Calculated properties

NiAs-type MgPo (P63/mmc) was studied in r2SCAN, where its enthalpy of formation equals -0.72 eV/atom.

the nickel cobalt oxide NiCoO₂ (R3̄m, #166) was studied in r2SCAN, where its enthalpy of formation equals -1.12 eV/atom.

Within r2SCAN+rVV10, Ga₂Al₂Te₃Se (P3m1, #156) is found to have an enthalpy of formation of -0.51 eV/atom.

Within r2SCAN+rVV10, the barium rhodium antimonide BaRh₂Sb₂ (P4/nmm, #129) is found to have an enthalpy of formation of -0.79 eV/atom.

Within HSEsol, the lutetium copper sulfide LuCuS₂ (R3̄m, #166) is found to have an enthalpy of formation of -1.45 eV/atom.

the potassium manganese aluminum oxide KMnAlO₄ (P2/m, #10) was studied in r2SCAN+U, where its enthalpy of formation equals -2.48 eV/atom.

Within PBE, the sodium zinc arsenide Na₁₂Zn₄As₃ (R3m, #160) is found to have an enthalpy of formation of -0.25 eV/atom.

BaLaO₂Br (I4₁/amd, #141) was studied in r2SCAN+D3, where its enthalpy of formation equals -3.19 eV/atom.

Ca2Mn2SbAs3 (Imm2) was studied in r2SCAN+rVV10, where its enthalpy of formation equals -0.87 eV/atom.

Within optB86b-vdW, the indium zirconium bromide In₂ZrBr₆ (Fm3̄m, #225) is found to have an enthalpy of formation of -1.11 eV/atom.

the magnesium nickel oxide Mg₆NiO₈ (Fm3̄m, #225) was studied in r2SCAN+U, where its enthalpy of formation equals -2.63 eV/atom.

Within r2SCAN+rVV10, the yttrium scandium selenide YScSe₃ (Cmcm, #63) is found to have an enthalpy of formation of -2.08 eV/atom.

Within PBE, the lithium magnesium copper silicide LiMgCuSi (F4̄3m, #216) is found to have an enthalpy of formation of -0.18 eV/atom.

the sodium lithium beryllium fluoride Na₃LiBe₂F₈ (P3̄m1, #164) was studied in r2SCAN, where its enthalpy of formation equals -3.25 eV/atom.

Rb₂KWO₃F₃ (Fmm2, #42) was studied in r2SCAN, where its enthalpy of formation equals -2.67 eV/atom.

Within r2SCAN+U, LuUO4 (R-3m) is found to have an enthalpy of formation of -3.74 eV/atom.